{"formula": "4H-SiC", "sg": "P6₃mc", "case": "substitutional vanadium impurity at the silicon site complexed with an interstitial hydrogen atom, 4H structure, net charge +2, C3v-symmetric geometry", "xc": "r²SCAN", "remark": "further local modes may be missing", "bond length H-C (at the defect) [Å]": 1.090, "net spin moment [μB]": 0}
{"formula": "orthorhombic HfO₂", "sg": "Pca2₁", "case": "substitutional carbon impurity at the oxygen site complexed with an interstitial hydrogen atom, defect charge -1, O site with CN = 4, C1 point symmetry", "xc": "HSE06 at r2SCAN's lattice", "bond length H-C (at the defect) [Å]": 1.098}
{"formula": "cubic C", "sg": "Fd3̄m", "case": "interstitial hydrogen atom complexed with an interstitial hydrogen atom, trigonal C_3v center, charge q = 0", "xc": "HSE06 at r2SCAN's lattice", "bond length H-C (the 2nd shortest at the defect) [Å]": 1.019, "bond length H-C (the shortest at the defect) [Å]": 1.013}